Simulation summary

## α-cristobalite SiO2(101) with 4.9 single silanols per nm², band of the rock of CH3 bonded to C (mixed with the C-C stretch of CH3 bonded to C; the 3rd highest in wavenumber of 5 such; 4 modes per cell) at the reacting site after the step O-SiMe3* + [AlMe2(OiPr)]2 → O-Al2Me3(OiPr)2* + SiMe4 (earlier: SiMe3(NMe2) binds at O-H and loses NMe2 as HNMe2), 1.6 nm² cell
r2SCAN+rVV10 results
remark: the product may have lower forms
share of the named motion in the band: 72 %